Calculated properties

[rev-vdW-DF2] trigonal HfSSe (space group P3m1): formation energy = -1.5 eV per atom
[r2SCAN] tetragonal AlAgTe2 (space group I-42d): calculated Eg^dir = 1.692 eV; vs expt.: band gap = 2.35 eV (chalcopyrite)
[PBE] B20 MnSi (space group P213), ε_biax = +0.5% in the (001) plane: total magnetic moment per atom = 0.5 μB per atom; vs expt.: unstrained MnSi (P213): saturation moment per atom = 0.2 μB (below Curie temperature)
[PBE] orthorhombic Sn4Ta3Zr3 (space group Amm2): formation energy = -0.1 eV per atom